Computed values

Formula	Space group	Method	Remark	Result	measured
Sn1 Ti6 Zn1	P6̄m2, hexagonal	r²SCAN	-	Curie Weiss temperature -405 K	-
Eu1 N1 Rh1 Si1	P4/nmm, tetragonal	r²SCAN+U	-	Curie Weiss temperature 52 K	-
Al1 Cr3 O6	P3̄m1, trigonal	r²SCAN	-	Curie Weiss temperature -319 K	-
HfTi4Ir	C2/m	r²SCAN	-	Curie Weiss temperature -14 K	-
Cs1 Mn1 O8 Tc2	C2/m, monoclinic	r²SCAN	-	Curie Weiss temperature 136 K	-
Ag1 Eu1 P1	P6₃/mmc, hexagonal	r²SCAN+U	-	Curie Weiss temperature 5.2 K	-
B6 Eu1 Ni12	R3̄m, rhombohedral	r²SCAN+U	-	Curie Weiss temperature -2.5 K	-
Fe1 Nb2 V1	P4/mmm, tetragonal	r²SCAN	-	Curie Weiss temperature 409 K	-
MnIrO6	C2	r²SCAN	-	Curie Weiss temperature -440 K	-
iron diboride	P6₃/mmc, hexagonal	r²SCAN	With all its spins parallel, the crystal lies 24 meV per spin above this order in r2SCAN, which is far more than in the model. So its spins don't follow the model, and none of these values can be relied on	Curie Weiss temperature 194 K	-
In3 Mo1 O7	P2₁, monoclinic	r²SCAN	-	Curie Weiss temperature 41 K	-
Ni1 Te2 V1	Pmna, orthorhombic	r²SCAN	With all its spins parallel, the crystal lies 48 meV per spin above this order in r2SCAN+rVV10, which is far less than in the model. So its spins don't follow the model, and none of these values can be relied on	Curie Weiss temperature -543 K	-
spinel cobalt orthogermanate	-	r²SCAN+U	-	Curie Weiss temperature 48 K	Curie-Weiss temperature 90 K (spinel)
Co1 F8 Ni3	C222, orthorhombic	r²SCAN+U	-	Curie Weiss temperature -35 K; magnon bandwidth 35 meV	-
Al1 Mn4 Zr1	F4̄3m, cubic	r²SCAN	-	Curie Weiss temperature -1560 K	-
manganese tungstate	I4̄m2, tetragonal	r²SCAN	-	Curie Weiss temperature -82 K	MnWO4 (P2/c): Curie-Weiss temperature -71.5 K (magnetic susceptibility)